Computed values

bare W(110), surface W atom (bonded to 10 W, and to Ga of the adsorbate; level with the adsorbate-free surface's top heavy atom; one of 3 alike) beside the adsorbed product of the step GaMe3 → GaMe2* + Me*, coverage 0.88 per nm² by r2SCAN+rVV10 (remark: the product may have lower forms) -> shortest bond length W-W 2.67 Å, longest bond length W-W 3.18 Å, bond length W-Ga (to the adsorbate) 3.01 Å